DFT results

Within DFT (r2SCAN), Ni2FeLa6 (space group P21/c) is found to have a Ni 3d orbital occupancy per atom of 8.9 and an occupied Ni 3d band center relative to the Fermi level of -1.91 eV.
Pd5Cu2Ga (space group Pbam) was studied in DFT (r2SCAN), where its Pd 4d orbital occupancy per atom equals 9.4, its occupied Pd 4d band center relative to the Fermi level equals -2.75 eV, its Cu 3d orbital occupancy per atom equals 9.8, its occupied Cu 3d band center relative to the Fermi level equals -2.16 eV, its Ga 4s orbital occupancy per atom equals 1.2 and its occupied Ga 4s band center relative to the Fermi level equals -7.22 eV.